According to PBEsol, PtCo2Pd (P4mm) has an isotropic aggregate VP of 5.233 km s⁻¹, an aggregate shear-wave velocity VS of 2.736 km s⁻¹ and a Debye temperature derived from elastic moduli of 390.0 K.
At the PBEsol level, Hf2V3Co (R-3m) shows a bulk modulus K of 178 GPa.